Crystal, Symmetry, Case, Functional, Remark, Result
Fe₂Co₃Ni₄ (001) surface, C2/m, slab thickness = 10.5 Å, HSE06, doubtful: it includes the strain energy of another functional's geometry, specific surface energy 2.06 J/m2
Sr₆AgIn, C2/m, "neutral silver monovacancy (VAg), 32-atom supercell", HSE06, -, mean density of states in a window of roughly ±0.4 eV centred on EF 0.821 states/eV per atom